Computed values

[hybrid DFT (HSE06)] regular Si-Si bond near the interface of SiO2 on Si(001) under 1.5% biaxial compression, 1.6 Å into the Si from interface 1, at a site bonded to 1 O + 3 Si, Fermi level at the VBM of Si (remark: one site in one model; not checked against measurements): energy to form charge state 0 from the neutral as-built site = 0.00 eV
[hybrid DFT (HSE06)] regular Si atom (as a self-trapping site) near the interface of monoclinic HfO2(001) on amorphous SiO2, 0.6 Å into the amorphous SiO2 from interface 1, at a site bonded to 4 O, Fermi level at the VBM of monoclinic HfO2 (remark: one site in one model; includes a wider rearrangement of the stack; not checked against measurements): energy to form charge state -2 from the neutral as-built site = 10.43 eV